Simulation summary

1. AlSc (space group Pm-3m), vacancy-mediated migration of manganese, occupying the Al lattice site, associated with a missing Al atom: PBEsol on r2SCAN geometries μ(Mn) at the transition state 1.19 Bohr magnetons
2. pristine RuO2(110), ordered monolayer of the amine C8H19N (R-NH2 → RNH2*, R = octyl), molecular coverage 2.55 nm⁻², 1 per periodic cell: rev-vdW-DF2 (remark: not checked against measurements; r2SCAN+rVV10's magnetism here may be an artefact; without spin, though the layer may be magnetic) grafting energy per molecule from the vapour onto the ungrafted surface (favourable when negative) -2.74 eV, areal reaction energy ΔE/A (uncoated surface and gas as reference, ΔE < 0 favorable) -7.0 eV/nm²
3. Si(100)-(2×1):H,OH (one of each per dimer, OH at the same end of every dimer in a row), band of the Hf-O stretch of O bonded to Hf and Si (mixed with the motion of the slab's own bonds; Si-O stretch of O bonded to Hf and Si; one mode per cell) at the reacting site after the step O-H* + Hf(NEtMe)4 → O-Hf(NEtMe)3* + HNEtMe, cell covering 1.2 square nanometres: DFT (PBEsol) (remark: not checked against measurements; the product may have lower forms; rough, from few k-points) per-cell infrared absorption intensity summed over x and y in the surface plane 8.1 km/mol
4. Cu (copper) (space group Fm-3m), In randomly substituted for Cu, defect-to-lattice-site ratio 25.0:100, frozen ions, orientationally averaged: r2SCAN + Kubo-Greenwood on PBEsol geometries (remark: the lattice partly rebuilt itself on relaxing; a cell changed shape, which a film might not allow) residual (zero-temperature) resistivity 22.9 μΩ-cm, residual resistivity per unit defect concentration 0.92 μΩ cm per % of sites
5. pristine GaAs(110), etch step *Ga + *AsH2 + HF(g) → *Ga-F + AsH3(g) (HF turning AsH2 into AsH3; once the site has reacted with 2 HF), computational cell spanning 1.35 nm² in the surface plane: r2SCAN+rVV10 (remark: not checked against measurements; a better way to the gas may need less) overall barrier height (greatest energy of any state above any preceding one, desorption steps included) 1.11 eV
6. amorphous In-Ga-Zn-O (In:Ga:Zn = 1:2:1), Zn atom (bonded to 5 O; to 4 O without the defect; 2.61 Å from the defect) at interstitial H (charge -1; as a hydroxyl; nearest metals In at 2.5 Å, Zn at 2.6 Å, In at 2.7 Å, In at 2.7 Å and Zn at 2.8 Å): r2SCAN meta-GGA (remark: such values missed their lab check; a learned potential made the glass; it may ionize in a larger cell; metals trap two of the electrons, and in HSE06 such forms are almost never as stable as charge +1; includes a lasting rearrangement of the glass; the sign means little, as η is near 1) zinc-67 quadrupolar coupling C_Q -15.4 MHz, asymmetry parameter η of the electric field gradient tensor 0.96
7. Mo5Si3 (pentamolybdenum trisilicide) (space group I4/mcm), W5Si3-type, uniaxial tension along [100], other stress components relaxed: r2SCAN meta-GGA volumetric strain at a tensile strain of 15% 6.5 %, volumetric strain at a tensile strain of 17.5% 7.6 %, volumetric strain at a tensile strain of 20% 8.7 %, volumetric strain at a tensile strain of 22.5% 9.8 %
8. Al(CH3)2Cl adsorbed on the CH3CH(CH3)O-precovered Al-terminated Al3Ti(110) surface (3.6 CH3CH(CH3)O/nm²), 1.4 nm² of surface per periodic cell: optB88-vdW//rev-vdW-DF2 (remark: the same calculation in rev-vdW-DF2 missed its lab check on clean surfaces; the layer rearranges into a higher form than its reference, and a lower one may exist; an adsorbed state may be short-lived) adsorbate binding energy (negative = attractive) -1.15 eV
9. a-Si3N4 (4.3 F nm⁻², 4.3 NH nm⁻²), etch step (*N)2SiF2 + ClF3(g) → (*N)SiF3 + *N(ClF2) (ClF3 breaking the Si-N back bond; once the site has reacted with 1 HF), at the Si atom initially bonded to two F (1.58, 1.58 Å) and two N (1.72, 1.74 Å), 1.72 Å bond cleaved, 1.16 nm² surface cell: HSE06-D3(BJ)//r2SCAN+rVV10 (remark: its electronic state is in doubt; one patch of a glass that a learned potential made; one site of one small amorphous model; the surface is metastable, as it has a lower form) theoretical energy gap Eg of the thin slab with its surface states at the transition state 0.43 eV
10. interstitial H near the interface of amorphous HfO2 on monolayer WSe2, 5.3 Å into the amorphous HfO2 from interface 1, bonded to 1 O at charge +1, bonded to 3 Hf at charge -1, Fermi level at the VBM of monolayer WSe2, against H2 molecules: HSE06+D3(BJ) (remark: one site in one model; its depth differs with its charge; not checked against measurements) defect formation energy in charge state +1 -0.75 eV
11. AlN with dual cation substitution by Sr (12.5%) and Ti (12.5%) in the layered-hexagonal (h-BN-type) phase, layers held planar, fully relaxed, single Al36Sr6Ti6N48 SQS: r2SCAN+rVV10 (remark: not checked against measurements) E − Ewz 214.8 meV per formula unit
12. amorphous In-Ga-Zn-O (In:Ga:Zn = 2:1:3), Zn atom (bonded to 4 O; 3.69 Å from the defect) at interstitial H (charge -1; as H on metal; nearest metals In at 1.8 Å, Zn at 2.4 Å, Zn at 2.5 Å, In at 2.8 Å and Zn at 3.0 Å): r2SCAN meta-GGA (remark: not checked against measurements; a learned potential made the glass; usually not the lowest form at this charge; without the cell's charged background, about 0.2 eV higher per unit of positive charge; with the core hole its sign may differ) Zn 1s binding energy shift in the initial-state approximation, relative to the Zn mean in the pristine film 0.41 eV, initial-state Zn 1s core-level binding energy shift relative to the same atom in the defect-free structure -0.03 eV
13. gas-phase reaction SiH2I2 + CH3CH(CH3)OH → SiHI2OCH(CH3)2 + H2: ωB97X-D3(BJ) reaction entropy ΔSr (298 K, 1 bar) -63.4 J/(mol K), reaction zero-point energy change ΔE_ZPE -17.4 kJ/mol
14. interstitial Cl in a stack of monoclinic HfO2(001) sandwiched between Ti3AlC(001) electrodes, interface 1, 1.9 Å from the electrode's surface plane, 7.5×10¹³ /cm²: DFT (PBEsol) (remark: one site in one model; another form of the defect shifts it differently; the oxide holds a little charge at the Fermi level; only its sign was checked against measurements) ΔΦB,n (> 0 when the effective work function increases) -0.05 eV
15. N on O's site near the interface of amorphous Al2O3 on amorphous InGaZnO4, 2.5 Å into the amorphous InGaZnO4 from interface 1: r2SCAN meta-GGA (remark: one site in one model; shallow levels aren't counted; includes a wider rearrangement of the stack; a more oxidized form may be more stable) most stable defect charge state with the Fermi energy at the amorphous InGaZnO4 valence-band edge 5 e
16. bare Mo(110), band of the torsion of CH3 bonded to three Mo (one mode per cell) at the reacting site after the step InMe3 → InMe2* + Me*, 1.1 nm² cell: r2SCAN+rVV10 (remark: not checked against measurements; the product may have lower forms) surface-normal component of the infrared intensity per cell 0.2 km/mol
17. bare GaN(10-10), surface Ga atom (bonded to 3 N, and to F of the adsorbate; 0.1 Å below the adsorbate-free surface's top heavy atom; Ga-N 1.89 to 1.94 Å, Ga-adsorbate F 1.92 Å) beside intact adsorbed SiF4, coverage 1.01 per nm²: PBEsol ΔSCF on r2SCAN+rVV10 geometries (remark: its lab check passed, but had no case like this; partly dissociated, with a bond stretched by over 18%) binding energy offset of the gallium 2p3/2 photoemission peak from the substrate's own peak 1.05 eV
18. MgAl2O4 in the amorphous state, one H2 molecule: rev-vdW-DF2 on r2SCAN+rVV10 geometries (remark: not checked against measurements; a learned potential made the glass) E_sol (most stable site, vs. free gas, < 0 if bound, median of 5 cells) 0.18 eV
19. clean AlN(10-10) surface, O atom (bonded to N, and to Al of the surface) of intact adsorbed N2O, coverage = 1.08/nm2: r2SCAN ΔSCF on r2SCAN+rVV10 geometries (remark: its lab check passed, but had no case like this) O 1s BE (vs. E_vac of the adsorbate-free surface, one-point calibration to experiment) 536.48 eV
20. rhombohedral lanthanum aluminate, vacancy-nitrogen pair (V(O)–N(O)), most stable configuration of each charge state: DD-r2SCAN (remark: rough, as the host's stress is far from linear; the supercell may bias an open shell's anisotropy; not checked against measurements) formation energy sensitivity to equibiaxial tensile strain in the (001) plane for the defect with charge 0, ∂E_form/∂ε -17 meV/%, strain derivative of the defect formation energy for uniaxial stress along [100] (tensile strain positive), charge state 0, minimum over defect orientations -60 meV/%, rate of change of the formation energy with uniaxial-stress tensile strain along [100], q = 0, highest value over orientations 41 meV/%
21. antiparallel bilayer of MoGe2N4 in AbBcBbA CbBaBbC stacking, bottom-up stacking notation, uppercase anions: r2SCAN+rVV10 (remark: not checked against measurements) ΔE vs. AbBcBbA BaAcAaB stacking 48.04 meV per unit cell
22. clean (101) face of TiO2 in the anatase structure, C atom (in C3H7O; bonded to 3 H and C; one of 2 alike) of the adsorbed product of the step Ti(OiPr)4 → Ti(OiPr)3* + OiPr*, coverage = 0.86/nm2: HSE06 ΔSCF on r2SCAN+rVV10 geometries (remark: its lab check passed, but had no case like this; the product may have lower forms) C 1s BE (vs. E_vac of the adsorbate-free surface, one-point calibration to experiment) 290.22 eV
23. monoclinic HfO2 (space group P21/c), In on Hf's site next to a vacancy of O, charge -3, on the O site with 3 Hf at 2.04 to 2.14 Å: r2SCAN meta-GGA (remark: such values missed their lab check) initial-state O 1s core-level shift (CLS, binding-energy scale) from the perfect lattice for one atom in the shell 2.3 Å from the defect center, ranked 3rd of the shell's 3 site classes by decreasing value -0.85 eV, O 1s BE shift vs. defect-free bulk in the initial-state approximation (single atom 2.3 Å from the defect centre, 2nd highest in value of 3 environments at this distance) -0.76 eV, initial-state O 1s ΔBE referenced to the defect-free host (1 atom, distance to defect center 2.3 Å, algebraic maximum over 3 nonequivalent sites at that distance) -0.63 eV, O 1s XPS binding energy shift from the pristine host (initial-state approximation, one atom 2.6 Å away from the defect center) -0.91 eV, initial-state O 1s core-level shift (CLS, binding-energy scale) from the perfect lattice for one atom in the shell 3.2 Å from the defect center, ranked 3rd of the shell's 3 site classes by decreasing value -1.10 eV, initial-state chemical shift of the oxygen 1s binding energy with respect to the defect-free host, averaged over 2 atoms 3.2 Å from the defect centre (2nd of 3 environments at that distance in descending order of value) -0.53 eV
24. Al3Ni2 (space group P-3m1), vacancy-mediated migration of titanium, occupying the Ni lattice site, associated with a missing Ni atom: PBEsol on r2SCAN geometries (remark: not checked against measurements) impurity–vacancy binding energy (positive if attractive) 1.34 eV
25. reaction Ni(dmap)2* → Ni(CH3N(CH3)CH2C(CH3)O)(dmap)* + H* on Al/Ni-terminated NiAl(110) precovered with 1.2 dmap per nm², 1.64 nm² cell, dmap: 1-dimethylamino-2-propoxide: harmonic transition-state theory on RPBE//rev-vdW-DF2 (remark: the layer has a lower arrangement that the search missed; the search may have missed a lower arrangement of the layer; any barrier to entering the layer is left out; may be too fast, as any rise to the separated fragments isn't counted) log10 of the reactive sticking probability at 300 °C, assuming no blocking by the layer -24.9
26. the reaction NiCl2* + Si(CH3)3* → NiCl* + SiCl(CH3)3* on Ni(111): optB88-vdW//rev-vdW-DF2 (remark: the same calculation in rev-vdW-DF2 missed its lab check; only an estimate, as no saddle converged) E_act vs. separately adsorbed reactants 1.52 eV
27. 16-formula-unit anatase TiO2 supercell with 1 S substituted for O, stress-free, space group P1, the ideal anatase cell's axes a ≤ b: r2SCAN+rVV10 (remark: not checked against measurements; functionals give different space groups; includes local shifts around the defects) mean polar displacement Δ_Ti along a 0.042 Å, average Ti polar off-centering along b 0.006 Å, average polar displacement of Ti along c 0.000 Å
28. bare tetragonal SrTiO3(001), SrO-ended, ordered monolayer of the amine C6H7N (R-NH2 → RNH2*, R = phenyl), molecular coverage 2.2 nm⁻², 2 per periodic cell: optB88-vdW on rev-vdW-DF2 geometries (remark: not checked against measurements; protons moved, so the layer isn't quite the equation's product) grafting energy per molecule from the vapour onto the ungrafted surface (favourable when negative) -1.37 eV
29. amorphous In-Ga-Zn-O (In:Ga:Zn = 2:3:1), Ga atom (bonded to 4 O; 3.50 Å from the defect) at interstitial H (charge +1; as a hydroxyl; nearest metals Ga at 2.5 Å, In at 2.6 Å, In at 2.8 Å, In at 2.8 Å and In at 3.1 Å): HSE06 on r2SCAN geometries (remark: such values missed their lab check; a learned potential made the glass) nuclear quadrupole coupling constant C_Q of ⁷¹Ga -17.8 MHz
30. the aqueous cleavage of the Si-O bond of Si-OH at a corner of the cage Si4O6, whose other corners bear H (a cluster model of SiO2) by acid hydrolysis with H3O⁺, 3 further explicit waters, etchant at 1 mol/L, associative path: ωB97M-V/C-PCM//B3LYP-D4 (remark: this method missed its lab check; probably too high, as the hydronium must stay beside the bond) maximum Gibbs energy rise from the reactants or any minimum to a later transition state at 25 °C 83.5 kJ/mol, per-bond log10 TST rate (rate in s⁻¹) for 1 M etchant at T = 25 °C -1.8
31. interstitial H near the SiO2/GaN interfaces on both polar faces, 1.8 Å into a-SiO2, interface 1 = Ga-face (0001) GaN in contact with SiO2, 1 O bonding in the +1 charge state, 1 Si bonding in the -1 charge state, Fermi energy at the GaN VBM, H2 molecules as reference: r2SCAN meta-GGA (remark: one site in one model; includes a wider rearrangement of the stack; not checked against measurements) defect formation energy in charge state -1 2.59 eV
32. AlOs (space group Pm-3m), vacancy-mediated migration of yttrium, occupying the Al lattice site, associated with a missing Al atom: optB86b-vdW on r2SCAN geometries (remark: not checked against measurements; an upper bound; activation energies built on it missed their lab check) activation energy for migration in three dimensions 4.01 eV, energy of the highest solute–vacancy exchange transition state above the lowest-energy solute–vacancy pair 3.10 eV